First-principles data

Within r²SCAN, pyrochlore Y₂Hf₂O₇ [Fd3̄m] is found to have a first-stage gravimetric Si uptake capacity of 8.7 %.